1. BaTiAs2 (P6_3/mmc): HISS theoretical band gap E_g 0.00 eV
2. PdSnS2 (R-3m): hybrid DFT (HSE06) theoretical band gap E_g 0.00 eV
3. In3AsSb2 (P3m1), on the lattice of In3PSb2: hybrid DFT (HSE06) theoretical band gap E_g 0.00 eV
4. Ag2Al3 (I4/mmm): hybrid DFT (HSE06) theoretical band gap E_g 0.00 eV
5. InHgBi2P2 (Pm): DFT (PBEsol) theoretical band gap E_g 0.00 eV
6. cristobalite-type GeO2 (P4_12_12), -0.5% biaxial strain in the (100) plane: hybrid DFT (HSE06) theoretical band gap E_g 5.46 eV; vs expt.: unstrained GeO2 (rutile, P42/mnm): band gap 4.68 eV
7. YPdZn (Cmcm): HISS theoretical band gap E_g 0.00 eV
8. FrK2TaO4 (I-42m): HISS theoretical band gap E_g 5.78 eV
9. Ca4SSe3 (Cmmm), -2.4% biaxial strain in the (001) plane: hybrid DFT (HSE06) theoretical band gap E_g 2.89 eV
10. ordered Zn0.2Cd0.2Hg0.6S0.2Te0.8 (Cm): HISS+SOC theoretical band gap E_g 0.60 eV
11. SrAgSCl (P4/nmm), -2.4% uniaxial strain along [001]: hybrid DFT (HSE06) theoretical band gap E_g 2.10 eV
12. TlCdRhCl6 (P312): SCAN theoretical band gap E_g 2.22 eV
13. KLiSnS2 (C2/m): MN15-L theoretical band gap E_g 1.85 eV
14. BaAgAuGa2 (Imm2): hybrid DFT (HSE06) theoretical band gap E_g 0.00 eV
15. CdI2-type SiS2: rVV10 theoretical band gap E_g 1.31 eV
16. V8Au (I4/mmm), +2% biaxial strain in the (001) plane: DFT (r2SCAN) theoretical band gap E_g 0.00 eV
17. MgScNO (P4/mmm): hybrid DFT (HSE06) theoretical band gap E_g 2.00 eV
18. AlInSe2 (Cm): r²SCAN0 theoretical band gap E_g 1.14 eV
19. Sc2InYN4 (R-3m): HSE12 theoretical band gap E_g 2.05 eV
20. theta-Al2O3: r²SCANh theoretical band gap E_g 6.46 eV; vs expt.: band gap 7.4 eV (θ)
21. SrZnAl2O5 (C2): evGW@r²SCAN theoretical band gap E_g 5.81 eV
22. NiCu2Sn2 (P-6m2): DFT (PBEsol) theoretical band gap E_g 0.00 eV
23. ZrHfGe2Sb2 (P4mm): HISS theoretical band gap E_g 0.00 eV
24. K2RbBiF6 (R3), +3% biaxial strain in the (11-20) plane, other dimensions held: hybrid DFT (HSE06) theoretical band gap E_g 6.24 eV
25. CaLaNi2Si4 (Amm2): optB88-vdW theoretical band gap E_g 0.00 eV
26. SrNi2Cd (R-3m): hybrid DFT (HSE06) theoretical band gap E_g 0.00 eV
27. Sr3Mg2As4 (C2/m): rev-vdW-DF2 theoretical band gap E_g 0.00 eV
28. BaSrSi (Pnma): MS-PBEl theoretical band gap E_g 0.19 eV
29. AuPd (P-6m2): hybrid DFT (HSE06) theoretical band gap E_g 0.00 eV
30. Co4AlIn2Ge (Pmmm), +4.5% biaxial strain in the (001) plane: PBEsol+SOC theoretical band gap E_g 0.00 eV
31. BaSeBr (Immm): DFT (r2SCAN) theoretical band gap E_g 1.94 eV
32. ZrOHI (R-3m), on the lattice of ThOHI: rVV10 theoretical band gap E_g 2.30 eV